Simulation summary

formula & space group & case & theory & remark & result \\
\hline
TaAl$_{3}$ & #139 & D022 structure, in tension along [100], other stresses relaxed & r2SCAN meta-GGA & past the first instability in r2SCAN & minimum eigenvalue of the acoustic tensor at 13.8% tensile strain 18.9 GPa \\
BN & #186 & wurtzite structure, in tension along [2-1-10], other stresses relaxed & r2SCAN meta-GGA & past the first instability in r2SCAN & minimum eigenvalue of the acoustic tensor at 17.5% tensile strain -563.4 GPa \\